rhombohedral Sc$_3$PdNa$_3$O$_8$ (R$\bar{3}$m) was studied in HSE06, where its calculated electronic band gap equals 3.38 eV. monoclinic Tl$_2$K$_2$Te$_2$Se (C2/m) was studied in HSE06, where its calculated electronic band gap equals 0.00 eV. Within HSE06, Al4Si2O8(OH)F3 (Pc) is found to have a calculated electronic band gap of 7.86 eV. orthorhombic LuKCs$_2$As$_2$ (Ibam) was studied in HSE06, where its calculated electronic band gap equals 1.80 eV. Within r2SCAN, trigonal Au$_2$PdMg$_6$ (P$\bar{3}$m1) is found to have a calculated electronic band gap of 0.00 eV. Within r2SCAN, trigonal BaSnS$_2$O$_8$ (P$\bar{3}$) is found to have a calculated electronic band gap of 4.22 eV. Within HSE06, trigonal PuMnCsF$_6$ (P312) is found to have a calculated electronic band gap of 3.72 eV. orthorhombic AlSrSb (Pnma) was studied in r2SCAN+rVV10, where its calculated electronic band gap equals 0.00 eV. Y12Ni6Ag (Im-3) was studied in r2SCAN, where its calculated electronic band gap equals 0.00 eV. Within r2SCAN, Rb2RhU3O12 (R-3m) is found to have a calculated electronic band gap of 0.29 eV. hexagonal Co$_3$SrGe$_2$ (P6$_3$/mmc) was studied in r2SCAN, where its calculated electronic band gap equals 0.00 eV. triclinic CrAgOF$_4$ (P$\bar{1}$) was studied in HSE06, where its calculated electronic band gap equals 0.00 eV. Within r2SCAN, Y8C3As2 (C2/m) is found to have a calculated electronic band gap of 0.00 eV. monoclinic Cu$_2$Pd$_2$ZrHf$_2$As$_4$ (Pm) was studied in HSE06, where its calculated electronic band gap equals 0.00 eV. Within HSE06, triclinic (NH$_4$)$_2$Mn(H$_2$P$_2$O$_7$)$_2$·2H$_2$O (P$\bar{1}$) is found to have a calculated electronic band gap of 5.23 eV. cubic InCuRb$_2$Cl$_6$ (Fm$\bar{3}$m) was studied in HSE06, where its calculated electronic band gap equals 1.25 eV.